Calculations on the N_O-F_O complex in hafnium silicate (HfSiO4) in I4_1/amd, no. 141 (charge +1, spin 1/2, about Cs symmetry, nucleus: Si with 3 O at 1.62 to 1.63 Å and 1 N at 1.74 Å, 1.74 Å from the atom with the most spin) with DD-PBE0 on HSE06 geometries (remark: the isotropic part lacks core polarization) yield a ²⁹Si isotropic hf coupling (Axx + Ayy + Azz)/3 of 34.2 MHz and an anisotropic ²⁹Si hyperfine constant b (A∥ = a + 2b) of 1.02 MHz.
Calculations on cleavage on the (11-20) plane of Ni2Al3 in P-3m1 (D513 structure, cut between atomic planes 2.00 Å apart, with Ni and Al outermost on both sides) with r2SCAN yield an unrelaxed E_sep (opening δ = 1.05 Å) of 2.230 J/m^2, an unrelaxed E_sep (opening δ = 1.4 Å) of 2.844 J/m^2, an unrelaxed E_sep (opening δ = 1.9 Å) of 3.401 J/m^2, an unrelaxed E_sep (opening δ = 2.6 Å) of 3.700 J/m^2, an unrelaxed E_sep (opening δ = 3.6 Å) of 3.833 J/m^2 and an unrelaxed cleavage energy at full separation of 3.863 J/m^2.